First-principles data

HSE06 predicts that a sodium dopant on a zinc site neighboring a silver dopant on a zinc site (Na_Zn–Ag_Zn) in ZnO (charge 0, spin 1, about Cs symmetry, nucleus: Zn with 4 O at 1.95 to 2.02 Å, 3.25 Å from the atom with the most spin, mean of 2 alike) (remark: the isotropic part lacks core polarization) has an isotropic part of the zinc-67 hyperfine coupling of -4.60 MHz and a ⁶⁷Zn anisotropic hyperfine constant b (A∥ = a + 2b) of 0.47 MHz.